DFT results

Formula  Symmetry  Theory  Remark  Enthalpy of mixing ΔH_mix from the R-3m end members Ag3O2 and Au3O2 [meV per atom]
rhombohedral Ag3Au3O4  R-3m  SCAN  doubtful: it includes the strain energy of another functional's geometry  -4.767